According to r2SCAN+rVV10, monoclinic EuPSe3 (P2_1/c, No. 14) has a mean electron mass of 1.10 m_e.

According to r2SCAN+rVV10, trigonal CsAu3S2 (P-3m1, No. 164) has a mean electron mass of 0.37 m_e.

At the r2SCAN level, rhombohedral KNa2NpF6 (R3, No. 146) shows a mean electron mass of 2.30 m_e.

According to r2SCAN+rVV10, KNaHfCl6 (P-31c) has a mean electron mass of 13.00 m_e.

At the r2SCAN+U level, MgMn2O4 (P21) shows a mean electron mass of 1.70 m_e.

According to r2SCAN+rVV10, orthorhombic Cs2LiAs (Cmcm, No. 63) has a mean electron mass of 0.24 m_e.

At the r2SCAN+rVV10 level, K-form P4N4Cl8 shows a mean electron mass of 1.60 m_e.

According to r2SCAN, rhombohedral Sr2LaSbO6 (R-3, No. 148) has a mean electron mass of 0.47 m_e.

According to r2SCAN+rVV10, Rb2TiPoS2 (Cmcm) has a mean electron mass of 0.98 m_e.

At the r2SCAN level, trigonal YbRu2O6 (P-31m, No. 162) shows a mean electron mass of 5.10 m_e.

According to r2SCAN+rVV10, monoclinic Rb3Nd2DySe6 (C2/m, No. 12) has a mean electron mass of 0.53 m_e.

At the r2SCAN+rVV10 level, orthorhombic RbTiCl5 (Imm2, No. 44) shows a mean electron mass of 15.00 m_e.

At the r2SCAN+rVV10 level, Ca3GdSb3 (Cc) shows a mean electron mass of 1.10 m_e.

At the r2SCAN level, orthorhombic alumina (Pnnm, No. 58) shows a mean electron mass of 0.46 m_e.

At the r2SCAN+U+rVV10 level, triclinic CsSrTiBr6 (P1, No. 1) shows a mean electron mass of 11.00 m_e.

At the r2SCAN+rVV10 level, triclinic CuZnCl4 (P-1, No. 2) shows a mean electron mass of 8.40 m_e.

At the r2SCAN level, pyrochlore lanthanum dititanate shows a mean electron mass of 1.30 m_e.

According to r2SCAN, Rb3NdTm2O6 (C2/m) has a mean electron mass of 0.62 m_e.

At the r2SCAN level, trigonal Na4Ti5O12 (P-3, No. 147) shows a mean electron mass of 2.60 m_e.

At the r2SCAN+rVV10 level, Cs3TiTe3 (C2/m) shows a mean electron mass of 1.00 m_e.

At the r2SCAN+U level, orthorhombic LiSrLa3FeO8 (Amm2, No. 38) shows a mean electron mass of 49.00 m_e.

At the r2SCAN+U level, triclinic nickel niobate (P1, No. 1) shows a mean electron mass of 2.10 m_e.

At the r2SCAN level, K2UTiN4 (P2/m) shows a mean electron mass of 1.60 m_e.

At the r2SCAN level, orthorhombic SrCa2ZnO4 (Cmcm, No. 63) shows a mean electron mass of 0.43 m_e.